| Formula | Space group | Case | Method | Remark | Result |
|---|---|---|---|---|---|
| O at an interstitial site in amorphous In-Ga-Zn oxide (In:Ga:Zn = 2:1:3 at. ratio) | - | at a site where it rests at charge 0 as a peroxide ion, with O bonded to Zn at 2.01 Å, Ga at 2.13 Å, Zn at 2.39 Å, and O bonded to Zn at 1.98 Å, Zn at 2.09 Å, In at 2.50 Å, Fermi level at the conduction band minimum, against ½O2 | DD-PBE0 | a learned potential made the glass; not checked against measurements, and a related check on crystals missed; a single hole may be bound too weakly; one site in one model | formation energy (charge -1) 0.17 eV |
| transition state in the aqueous cleavage of the Ge-H bond of Ge(SiH3)3-H (a cluster model of SiGe) by F⁻ with NH4⁺ | - | 3 further explicit waters, etchant at 1 mol/L, its parts already together, direct path with no adduct; at this point: Ge-F forms, Ge-H breaks and H transfer | B3LYP-D4/C-PCM | - | Ge-H distance (bond to the leaving group) 2.007 Å; magnitude of the imaginary frequency 460 cm-1; Ge-F distance (forming bond) 2.004 Å; angle between the forming bond and the bond to the leaving group 177 degrees |
| wurtzite AlN | P63mc | B on Al's site next to interstitial N, charge +2, spin 1/2, about Cs symmetry, nucleus: N with 1 N at 1.40 Å and 3 Al at 1.90 to 2.09 Å, 1.4 Å from the atom with the most spin | r2SCAN on HSE06 geometries | in a test radical the isotropic part was over 25% off the all-electron value | isotropic ¹⁴N hyperfine coupling a 6.38 MHz; axial ¹⁴N hyperfine coupling b (A∥ = a + 2b) 7.95 MHz |
| non-crystalline Ga-Zn oxide of metal composition Ga:Zn = 5:1 | - | O atom (bonded to 3 Ga at 1.83 to 1.94 Å), non-defective cell, melt-quench realization 4 | LAK on r2SCAN geometries | such values missed their lab check; a learned potential made the glass; the sign means little, as η is near 1 | quadrupole coupling C_Q of ¹⁷O -4.52 MHz |
| trisilylamine adsorbed on bare Ti(0001) | - | coverage 0.84 per nm², reacted: split into Si3NH3 (on Ti) and 6 × H (on Ti), 6 Si-H bonds opened | r2SCAN+rVV10 | may include a change of the slab's magnetic state; the slab's magnetism is unchecked; the slab's magnetism is probably much exaggerated | shortest bond from adsorbate Si to surface Ti 2.45 Å; shortest bond from adsorbate N to surface Ti 2.14 Å; shortest bond from adsorbate H to surface Ti 1.90 Å |
| α-gallium nitride | - | Re-for-Ga substitution, net charge 0 e | r2SCAN | such values missed their lab check, which had only other elements | initial-state Ga 2p binding-energy shift from the perfect crystal (mean over 3 atoms 3.1 Å from the defect's centre) -0.01 eV; initial-state Ga 2p binding-energy shift from the perfect crystal (mean over 6 atoms 3.2 Å from the defect's centre) 0.01 eV; initial-state Ga 2p binding-energy shift from the perfect crystal (mean over 2 atoms 3.3 Å from the defect's centre) -0.08 eV; initial-state Ga 2p binding-energy shift from the perfect crystal (one atom 5.0 Å from the defect's centre) 0.14 eV |
| 4H-SiC | P63mc | interstitial Si, 4H polytype, charge +1, spin 1/2, about C1 symmetry, nucleus: Si with 4 C at 1.87 to 1.89 Å, 2.93 Å from the atom with the most spin | HSE06 | this charge is never the stable one; probably depends on the cell's size; sensitive to the k-mesh; rough, as it's sensitive to the k-mesh; the isotropic part lacks core polarization | isotropic ²⁹Si hyperfine coupling a -41.6 MHz; axial ²⁹Si hyperfine coupling b (A∥ = a + 2b) -1.20 MHz |
| surface decomposition of SiCl2F2* to SiClF2* + Cl* on the Si termination of Mo5Si3(110) | - | - | harmonic transition-state theory on optB88-vdW//rev-vdW-DF2 | the same calculation in rev-vdW-DF2 missed its lab check on barriers | log10 of the forward rate constant in s⁻¹ (200 °C) 6.3; log10 of the forward rate constant in s⁻¹ (300 °C) 7.3; log10 of the forward rate constant in s⁻¹ (400 °C) 8.0; log10 of the backward rate constant in s⁻¹ (300 °C, per site at unit coverages) -4.0; log10 of the reaction probability per collision from the gas (300 °C) -5.3 |
| hafnon (hafnium silicate) | - | Al–Si defect pair (Al_Si–Si_Hf), charge -2, C1 symmetry, local vibrational mode: the 2nd highest of 2, mainly a stretch of O-Al, in a phonon gap | r2SCAN | its lab check passed, but had no case like this | isotope shift of the harmonic wavenumber (¹⁸O in place of ¹⁶O at an O 1.73 Å from the defect's Al) -27.2 cm-1 |
| Au adatom on Nb(100) | - | - | r2SCAN+rVV10 | - | distance to the nearest Nb atom (at its lowest site) 2.83 Å; height above the clean surface's outermost atom (at its lowest site) 1.80 Å; Bader charge (at its lowest site) -0.93 e; magnitude of its Hirshfeld spin moment (at its lowest site) 0.00 μB |
| α-alumina | - | Zn–Zn defect pair (Zn_Al–Zn_Al), charge -1, spin 1/2, about C1 symmetry, nucleus: Al with 6 O at 1.86 to 1.97 Å, 1.86 Å from the atom with the most spin | r2SCAN on HSE06 geometries | HSE06, which gave the structure, may spread the hole too far; the isotropic part lacks core polarization | isotropic ²⁷Al hyperfine coupling a -10.4 MHz; axial ²⁷Al hyperfine coupling b (A∥ = a + 2b) 0.50 MHz |
| the aqueous cleavage of the Si-N bond of Si(NH2)(OH)2-NHSiH3 (a cluster model of silicon nitride) by F⁻ with NH4⁺ | - | 3 further explicit waters, etchant at 1 mol/L, its parts already together, associative path | LC-ωPBE-D3(BJ)/SMD//B3LYP-D4 | this method missed its lab check | Gibbs energy of the product complex relative to the separated reactants (25 °C) -35.9 kJ/mol |
| the first transition state in the aqueous cleavage of the Si-O bond of Si(CH3)2(OH)-OSiH3 (a cluster model of a low-k organosilicate) by water (helped by NH3) | - | 3 further explicit waters, etchant at 1 mol/L, associative path; at this point: Si-O forms and H transfer | B3LYP-D4/C-PCM | - | Si-O distance (bond to the leaving group) 1.781 Å; magnitude of the imaginary frequency 866 cm-1; Si-O distance (forming bond) 2.051 Å; angle between the forming bond and the bond to the leaving group 171 degrees |
| In-Ga-Zn oxide (amorphous, 1:3:6 metal atomic ratio) | - | O atom (bonded to 2 Ga and 2 Zn; 3.55 Å from the defect) at interstitial H (charge -1; as a hydroxyl; nearest metals Ga at 2.3 Å, Zn at 2.3 Å, Zn at 2.6 Å, Zn at 2.7 Å and Zn at 2.8 Å) | LAK on r2SCAN geometries | such values missed their lab check; a learned potential made the glass; metals trap two of the electrons, and in HSE06 such forms are almost never as stable as charge +1 | quadrupole coupling C_Q of ¹⁷O -2.06 MHz |
| iridium | Fm-3m | randomly distributed Mo_Ir substitutional defects, mean over directions with stationary atoms, 2.9 defects for every 100 sites of the host lattice | PBEsol + Kubo-Greenwood | spin-orbit coupling, which is left out, would probably raise it | residual resistivity 5.0 μΩ cm; residual resistivity per defect concentration 1.7 μΩ cm per % of sites |
| short-circuited Pt(111)/wurtzite Al0.67Sc0.33N(0001)/Pt(111) capacitor | - | 8 cation planes thick, ordered alloy with zigzag chains of the rarer cation, fcc Pt strained to fit the film, abrupt single-domain model, with Al in place of the metal of the electrode's first plane at its top interface, polarized toward the top interface, planes counted from the interface that the polarization points away from | r2SCAN+rVV10 | not checked against measurements; an electrode reconstructed | out-of-plane polar cation-anion offset in cation plane 7 0.48 Å; out-of-plane polar cation-anion offset in cation plane 8 0.53 Å |
| solid Fe(C16H22Si2) (C16H22Si2 has SMILES C=C([Si](C)(C)[c-]1cccc1)[Si](C)(C)[c-]1cccc1) | - | molecular crystal, space group P21/c, 4 formula units per primitive cell | r2SCAN-D4//rev-vdW-DF2 | the same calculation in rev-vdW-DF2 missed its lab check on differences between like compounds | static sublimation energy (no vibrations) 102.4 kJ/mol; sublimation enthalpy at 298 K (estimated as the static energy minus 2RT) 97.4 kJ/mol; D4 dispersion part of the static sublimation energy 73.3 kJ/mol |
| CH3OH* → CH3O* + H* on the Al-terminated D0₂₃ ZrAl3(110) surface | - | - | harmonic transition-state theory on rev-vdW-DF2 | this method missed its lab check on barriers | log10 of the forward rate constant in s⁻¹ (200 °C) 10.0; log10 of the forward rate constant in s⁻¹ (300 °C) 10.5; log10 of the forward rate constant in s⁻¹ (400 °C) 10.9; log10 of the backward rate constant in s⁻¹ (300 °C, per site at unit coverages) -1.6; log10 of the reaction probability per collision from the gas (300 °C) -0.1 |
| reaction Al(CH3CH(CH2)CH3)2(Me-amd)* → Al(CH3CH(CH2)CH3)2* + Me-amd* on Al-terminated Ni2Al3(10-11) | - | Me-amd: N,N'-dimethylacetamidinate | harmonic transition-state theory on optB88-vdW//rev-vdW-DF2 | the same calculation in rev-vdW-DF2 missed its lab check on barriers | log10 of the forward rate constant in s⁻¹ (200 °C) 9.7; log10 of the forward rate constant in s⁻¹ (300 °C) 10.5; log10 of the forward rate constant in s⁻¹ (400 °C) 11.1; log10 of the backward rate constant in s⁻¹ (300 °C, per site at unit coverages) 6.4; log10 of the reaction probability per collision from the gas (300 °C) 0.0 |
| uncoated rutile-phase SnO2(110) | - | ordered monolayer of the alcohol C4H10O (R-OH → RO* + H*, R = butyl, H* on a surface anion), 2.33 molecules/nm², 1 per cell | rev-vdW-DF2 | this kind of calculation missed its lab check; sensitive to the slab's thickness; such tilts were far too large | tilt of the tails from the surface normal 79 degrees |
| a Si dangling bond (backed by two Si and one O) near the interface of La-doped HfO2/SiO2 on Si(001) | - | 0.4 Å into the Si from interface 4, the lower (001) face of Si against SiO2, total charge 0, reaction: Si• + H2 → Si-H + H | RPBE | one path at one site in one model; the same calculation in HSE06 missed its lab check | reaction energy from separated reactants to separated products 1.07 eV |
| La_Hf at the 180° domain wall on (010) in polar orthorhombic HfO2 (space group Pca2_1) | - | same tetragonal pattern either side, aligned polar layers, biaxial strain of +1% across the polar axis, charge state -1, defect position (0, 0, 0) relative to the non-polar parent cell, one defect per 53 Å² of wall | r2SCAN on r2SCAN+rVV10 geometries | not checked against measurements; uncorrected for its images' field, which can attract the wall | binding energy to the wall (positive if they attract) 0.214 eV; size of its energy difference between the two domains 0.001 eV |
| interstitial O defect in the near-interface region of an amorphous Al2O3/bixbyite In2O3(001) stack | - | 7.5 Å into the bixbyite In2O3 from interface 1, bonded to 1 In + 2 O at charge +2, bonded to 4 In at charge -2, Fermi level at the VBM of bixbyite In2O3, against O2 molecules | HSE06 | one site in one model; not checked against measurements | formation energy (charge +1) 0.63 eV; formation energy (charge 0) 1.75 eV |
| clean β-Mo2N(001) slab | - | ordered monolayer of the carboxylic acid C13H26O2 (R-COOH → RCOO* + ½ H2, R = dodecyl), 5.54 molecules/nm², 1 per cell | optB88-vdW on rev-vdW-DF2 geometries | not checked against measurements; r2SCAN+rVV10's magnetism here may be an artefact; the uncoated surface has a lower, rebuilt form | reaction energy per molecule (from the uncoated surface and the gas, negative if favourable) -3.87 eV |
| a Ga vacancy near the interface of pseudomorphic Al0.25Ga0.75N on GaN(0001) | - | 4.2 Å into the Al0.25Ga0.75N from interface 1, the Ga face, (0001), of GaN against Al0.25Ga0.75N, at a site bonded to 4 N | HSE06 | one site in one model; this method missed its lab check | vertical level above valence band of GaN (charge -1 to -2) 2.39 eV; relaxation energy after the vertical transition (charge -1 to -2) 0.62 eV; vertical level above valence band of GaN (charge -2 to -1) 1.23 eV; relaxation energy after the vertical transition (charge -2 to -1) 0.54 eV; mass-weighted displacement ΔQ between the charge states (-1/-2) 1.6 amu^½ Å |
| IGZO | P2/m | Mg–W defect pair (Mg_Zn–W_In), Ga and Zn ordered in rows, charge +1, spin 1, on the In site with 6 O at a mean 2.19 Å, about C1 symmetry, nucleus: Zn with 4 O at 1.96 to 2.04 Å, 3.55 Å from the atom with the most spin | DD-PBE0 on HSE06 geometries | sensitive to the k-mesh | quadrupole coupling eQVzz/h of ⁶⁷Zn 7.93 MHz; net spin on the atom (in its Voronoi cell) 0.002 electrons |
| the gas-phase dissociative ionization e⁻ + Mg(NMe2)2 → Mg(NMe2) + NMe2⁺ (rearranged) + 2 e⁻ | - | - | CCSD(T)//ωB97X-D3(BJ) | not checked against measurements | thermochemical threshold energy at 0 K 8.69 eV |
| Si DB (N_3 back-bonds) with added Br near the SiO2/Si3N4 interface | - | 6.8 Å from interface 1 on the amorphous Si3N4 side | HISS | one site in one model; a metastable level in HSE06; the glass itself may hold the carrier; a lower structure may be missing; the same calculation in HSE06 missed its lab check | transition level above valence band of amorphous Si3N4 (+1/0) 0.76 eV |
| OH adsorbed on Rh(111) precovered with 2.5 Me-amd per nm² | - | 1.57 nm² cell, Me-amd: N,N'-dimethylacetamidinate | rev-vdW-DF2 | - | shortest bond from adsorbate O to surface Rh 2.15 Å; O-H bond length within the adsorbate 0.98 Å |
| a single Zn adatom at an A step (with a square microfacet) of Pd(111) | - | - | r2SCAN+rVV10 | this method missed its lab check on barriers; the slab's magnetism may be an artefact | hopping barrier on the upper terrace 0.126 eV; hopping barrier along the step's foot 0.444 eV; barrier for descending the step by a hop, from its upper edge 0.416 eV; Ehrlich-Schwoebel barrier by a hop (descent saddle less terrace saddle) 0.351 eV; barrier for descending the step by exchange, from its upper edge 0.353 eV; Ehrlich-Schwoebel barrier by exchange (descent saddle less terrace saddle) 0.288 eV |
| bare Cu(111) surface | - | C atom (bonded to 3 H and C) of intact adsorbed C2H5, coverage = 1.14/nm2 | RPBE ΔSCF on r2SCAN+rVV10 geometries | not checked against measurements | core-level C 1s binding-energy shift (relative to C bonded to 4 H in gaseous CH4, after adding the adsorbate-free surface's work function) -1.80 eV |
| the reaction CoCp(CO)2(g) + 1/2 CH3CH2OH(g) → Co(s) + CpH(g) + 1/2 CH3CHO(g) + 2 CO(g) | - | - | ωB97M-V with measured sublimation enthalpies | this method missed its lab check | reaction enthalpy at 298 K 0.24 eV |